First-principles data

C on Si's site near the interface of SiO2 on 4H-SiC(11-20), 2.1 Å into the amorphous SiO2 from interface 2, at a site bonded to 4 O; HSE06 (remark: one site in one model; its rebonding leaves an atom further out short of a bond; involves a charge that breaks a bond of the interface's own; its depth differs with its charge); net spin polarization N↑ − N↓ in charge state -2: 0.00 Bohr magnetons; nearest-neighbour distance of the C atom (C–O), q = -2: 1.207 Å; IAO charge on the carbon atom (q = -2): 0.77 e